Computed values

At the GGA-PBEsol level, a cobalt-on-silver substitution in chalcopyrite AgGaTe2 (1 in 10) (remark: doubtful: the moment doesn't fit the electron count, so bands are partly filled on this k-mesh) shows a M_tot per cell of 2.196 μ_B and a maximum site-projected spin moment of 1.612 μ_B.
At the GGA-PBEsol level, Se substituting for Cl in KClF6 (R-3) (1 in 4) shows a M_tot per cell of 1 μ_B and a maximum site-projected spin moment of 0.161 μ_B.
At the rVV10 level, an arsenic-on-sulfur substitution (2-fold site) in stibnite Sb2S3 (Pnma) (1 in 24) shows a M_tot per cell of 1 μ_B and a maximum site-projected spin moment of 0.408 μ_B.
According to r²SCAN, a neutral missing gallium atom (site 2 of 4) in Ga4Al2PAs5 (Pm) (24-atom cell) (remark: doubtful) has a M_tot per cell of 0.185 μ_B and a maximum site-projected spin moment of 0.041 μ_B.
According to HSE06, a germanium-on-antimony substitution in Cs2K2ZnSb2 (R-3m) (1 in 8) has a M_tot per cell of 1 μ_B and a maximum site-projected spin moment of 0.251 μ_B.
At the HSE06 level, a neutral oxygen self-interstitial in RaCoTeO6 (P312) (27-atom cell) shows a M_tot per cell of 5 μ_B and a maximum site-projected spin moment of 1.318 μ_B.
At the GGA-PBEsol level, a scandium-on-calcium substitution in Ca2Al2O5 (Ima2) (1 in 8) shows a M_tot per cell of 1 μ_B and a maximum site-projected spin moment of 0.296 μ_B.
At the WC level, Mn substituting for Ca in CaWO4 (I41/a) (1 in 8) shows a M_tot per cell of 5 μ_B and a maximum site-projected spin moment of 4.656 μ_B.
At the r²SCAN+rVV10 level, a magnesium-on-copper substitution in orthorhombic CuGeO3 (25% Mg) (remark: not the ground state) shows a M_tot per cell of 3 μ_B and a maximum site-projected spin moment of 0.695 μ_B.
At the GGA-PBEsol level, a neutral missing chlorine atom in laurionite-type BaHOCl (32-atom cell) shows a M_tot per cell of 1 μ_B and a maximum site-projected spin moment of 0.027 μ_B.
At the r²SCAN level, a carbon-on-nitrogen substitution (4-fold site) in LaTaN2O (P2_1/m) (1 in 12) shows a M_tot per cell of 1 μ_B and a maximum site-projected spin moment of 0.475 μ_B.
At the HSE12s level, a tin-on-aluminum substitution (site 1 of 4) in NiCu5Al4 (P3m1) (8.33% Sn) (remark: doubtful) shows a M_tot per cell of 3.996 μ_B.